According to DFT-HSE06, Ba2Au3Sn4As (P-4m2) has an incompressibility of 60 GPa.

According to rVV10, C1 F1 I3 (No. 62) has an atomic volume of 30.8 Å³/atom.